V2MnRu3 (P4/mmm) by DFT-r2SCAN (remark: not the ground state) → density of states within about 0.4 eV of the Fermi energy 0.674 states/eV per atom, spin polarisation in the vicinity of the Fermi level 20.81 %, maximum local spin moment 3.977 μ_B
Mn2Rh2BiSb (P-4m2) by HSE03 → density of states within about 0.4 eV of the Fermi energy 0.543 states/eV per atom, spin polarisation in the vicinity of the Fermi level -4.13 %, maximum local spin moment 4.411 μ_B, energy relative to the composition-weighted average of MnRhSb and MnRhBi in their F-43m forms 1.809 meV per atom
ZnIr2Sn2 (C2/m) by DFT-HSE06 → density of states within about 0.4 eV of the Fermi energy 0.311 states/eV per atom
LaFeRhSi2 (F222) by DFT-PBEsol → density of states within about 0.4 eV of the Fermi energy 0.586 states/eV per atom
YAg (Pm-3m) by DFT-PBEsol → density of states within about 0.4 eV of the Fermi energy 0.807 states/eV per atom
La4AsPBr4 (C2/m) by BEEF-vdW → density of states within about 0.4 eV of the Fermi energy 0.424 states/eV per atom, energy relative to the composition-weighted average of La2PBr2 and La2AsBr2 in their P-3m1 forms 1.157 meV per atom
ZrTe2 (Fd-3m), lattice fixed to that of TiTe2 by mBEEF → density of states within about 0.4 eV of the Fermi energy 0.234 states/eV per atom
rock-salt AlP by TM (remark: doubtful) → density of states within about 0.4 eV of the Fermi energy 0.274 states/eV per atom